{"compound": "β-Si3N4", "system": "Al_Si, total magnetization (μB): 1 for q = 0, 0 for q = -1", "method": "HSE06", "remark": "such energies were too low in their lab check", "Eem for electron capture at q = 0 (vertical, if radiative) [eV]": 4.30, "vertical photoionisation energy for hole release from charge state 0 [eV]": 1.46}